Simulation summary

| Crystal | Symmetry | System | Functional | Remark | Result |
|---|---|---|---|---|---|
| monoclinic MnAu3Al | P2_1/m | - | r2SCAN+rVV10 | doubtful: it includes the strain energy of another functional's geometry | formation enthalpy -0.34 eV/atom |
| RuB | P-6m2 | +0.8% uniaxial strain along [11-20] | PET-OMAD-S (machine-learned potential) | - | total energy per atom referenced to zero strain 0.715 meV/atom; σ_uniaxial (tensile > 0) 3.026 GPa |
| orthorhombic ZnGaNO | Pca2_1 | - | HSE | - | calculated minimum vertical band gap 2.668 eV |
| trigonal HfZr3Sb2As2 | P3m1 | - | optB86b-vdW | doubtful | density of electronic states g(E) within roughly 0.2 eV on either side of the Fermi level 0.256 states/eV per atom |